Simulation summary

| Compound | Case | Theory | Remark | Result |
|---|---|---|---|---|
| oxidation of the Ge–H bond in the SiGe cluster model Ge(SiH₃)₂(OH)–H by H₂O₂ in aqueous solution | stepwise oxidation mechanism, 3 additional explicit waters, etchant concentration 1 mol/L | PBE0-D3(BJ)/SMD//B3LYP-D4 | this method missed its lab check | Gibbs free energy of association of the separated reactants into the reactant complex at 25 °C 16.6 kJ mol⁻¹; ΔG‡(TS1) relative to separated reactants (Ge–O formation + 3 H transfers, 25 °C) 97.0 kJ mol⁻¹; Gibbs free energy change for forming the intermediate adduct from the separated reactants at 25 °C 88.5 kJ mol⁻¹; Gibbs free energy of TS2 (H–O bond formation, Ge–H and O–O bond cleavage) relative to the separated reactants at 25 °C 142.4 kJ mol⁻¹; G_rel of the product complex (25 °C, reference: infinitely separated reactants) -362.1 kJ mol⁻¹ |
| aqueous H₂O₂ oxidation, with NH₃ participating, of the Si–Ge bond in a cluster mimicking SiGe (Si(GeH₃)₂(OH)-GeH₃) | 3 additional explicit water molecules, 1 M preassociated etchant, stepwise oxidation | ωB97M-V/SMD//B3LYP-D4 | this method missed its lab check | Gibbs free energy of association of the separated reactants into the reactant complex at 25 °C 18.1 kJ mol⁻¹; Gibbs free energy change at 25 °C from the separated reactants to transition state 1 (Si-O bond-forming step) 68.7 kJ mol⁻¹; Gibbs free energy change for forming the intermediate adduct from the separated reactants at 25 °C 31.5 kJ mol⁻¹; TS2 free energy at 25 °C referenced to infinitely separated reactants (Ge-O bond making, Si-Ge and O-O bond breaking, H transfer) 57.2 kJ mol⁻¹; G_rel of the product complex (25 °C, reference: infinitely separated reactants) -428.6 kJ mol⁻¹ |
| reaction of HF with Ge(OH)₃–OGe(OH)₃ (model compound for GeO₂) that cleaves the Ge–O linkage in aqueous solution | plus 4 explicit H2O, etchant conc. 1 M, proceeding associatively | PBE0-D3(BJ)/SMD//B3LYP-D4 | this method missed its lab check | Gibbs free energy of association of the separated reactants into the reactant complex at 25 °C 7.9 kJ mol⁻¹; Gibbs free energy change at 25 °C from the separated reactants to transition state 1 (Ge-F bond-forming step) 28.1 kJ mol⁻¹; Gibbs free energy change for forming the intermediate adduct from the separated reactants at 25 °C 11.1 kJ mol⁻¹; Gibbs free energy of TS2 (Ge–O bond cleavage with H transfer) relative to the separated reactants at 25 °C 37.5 kJ mol⁻¹; G_rel of the product complex (25 °C, reference: infinitely separated reactants) 5.3 kJ mol⁻¹ |
| wet-etch step cleaving the Si-H bond of SiH₂(GeH₃)-H (SiGe cluster model) with HF and H₃O⁺ in water | direct reaction with 1 M pre-associated etchant without forming an adduct, 3 extra explicit solvent waters | ωB97M-V/SMD//B3LYP-D4 | this method missed its lab check | Gibbs free energy of association of the separated reactants into the reactant complex at 25 °C 30.6 kJ mol⁻¹; ΔG‡ vs. separated reactants (Si–F formation, Si–H cleavage, 3 H transfers, 25 °C) 97.9 kJ mol⁻¹; G_rel of the product complex (25 °C, reference: infinitely separated reactants) -48.0 kJ mol⁻¹ |
| N(CH₃)₄⁺-assisted Ge–Si cleavage by aqueous OH⁻ in the GeH(SiH₃)(OH)-SiH₃ model of SiGe | direct reaction with 1 M pre-associated etchant without forming an adduct, 3 extra explicit solvent waters | LC-ωPBE-D3(BJ)/SMD//B3LYP-D4 | this method missed its lab check | Gibbs free energy of association of the separated reactants into the reactant complex at 25 °C 5.0 kJ mol⁻¹; Gibbs free energy change from the isolated reactants to the first transition state, where the germanium–oxygen bond forms and the germanium–silicon bond breaks, at 25 °C 95.7 kJ mol⁻¹; intermediate free energy referenced to the free reactants (bond broken, entering group bonded to the centre, 25 °C) 78.8 kJ mol⁻¹; ΔG‡(TS2, H transfer) measured from the separated reactants at 25 °C 88.5 kJ mol⁻¹; G_rel of the product complex (25 °C, reference: infinitely separated reactants) -0.6 kJ mol⁻¹ |
| wet-etch cleavage of the Ge–O bond of Ge(GeH₃)₃–OGeH₃ (Ge native-oxide cluster model) by HF(aq) | plus 3 explicit H2O, etchant conc. 1 M, proceeding associatively | r2SCAN-D4/SMD//B3LYP-D4 | this method missed its lab check | Gibbs free energy of association of the separated reactants into the reactant complex at 25 °C 13.8 kJ mol⁻¹; Gibbs free energy change for forming the intermediate adduct from the separated reactants at 25 °C 20.6 kJ mol⁻¹; G_rel of the product complex (25 °C, reference: infinitely separated reactants) 16.9 kJ mol⁻¹ |
| Br₂-induced oxidation in water of the Ga–N linkage in a GaCl₂(H₂O)–NH₂ cluster representing GaN | stepwise oxidation mechanism, 3 additional explicit waters, etchant concentration 1 mol/L | LC-ωPBE-D3(BJ)/SMD//B3LYP-D4 | this method missed its lab check; includes the metal's uptake of water; the metal may hold too few waters | Gibbs free energy of association of the separated reactants into the reactant complex at 25 °C 28.1 kJ mol⁻¹; free energy of the first intermediate with respect to the isolated reactants, bond intact and no new non-aqua group on the metal, 25 °C 51.4 kJ mol⁻¹; Gibbs energy of the second intermediate relative to the separated reactants, with the bond intact and no new group other than water on the metal after the oxidant has split, 25 °C 30.9 kJ mol⁻¹; ΔG(TS3, Ga–Br formation) vs. separated reactants at 25 °C 52.7 kJ mol⁻¹; Gibbs energy of the third intermediate relative to the separated reactants (with the bond whole and a new group other than water on the metal after the oxidant has split, 25 °C) 21.8 kJ/mol; G_rel of the product complex (25 °C, reference: infinitely separated reactants) 17.4 kJ mol⁻¹ |
| aqueous cleavage of the Si-O bond of Si(SiH3)3-OH (a cluster model of silicon) by water (helped by H3PO4) | 3 more waters included explicitly, 1 mol dm⁻³ etchant, proceeds directly with no adduct | r2SCAN-D4/SMD//B3LYP-D4 | this method missed its lab check | Gibbs free energy of association of the separated reactants into the reactant complex at 25 °C 11.2 kJ mol⁻¹; ΔG‡ relative to separated reactants (Si-O forming, Si-O breaking, 2 H transfers, 25 °C) 76.5 kJ mol⁻¹; G_rel of the product complex (25 °C, reference: infinitely separated reactants) 13.2 kJ mol⁻¹ |